DFT results

r2SCAN+U predicts that Ti2Zn2O5 (P-3m1, no. 164) has a magnetization M of 0.00 Bohr magnetons per atom.

r²SCAN predicts that Cr3Pt2Te4 (P3m1, no. 156) (remark: the magnetic order is undecided) has a magnetization M of 0.44 Bohr magnetons per atom.

mBJ predicts that Al20Cu3Sb21 (P3, no. 143) has a calculated TB-mBJ direct–fundamental bandgap difference ΔE_g of 0.05 eV.

r²SCAN predicts that Cu5O4F (P1, no. 1) has a volumetric mass density of 6.05 g/cm^3 and a decomposition energy ΔE_d (compound minus competing phases) of 31 meV atom⁻¹.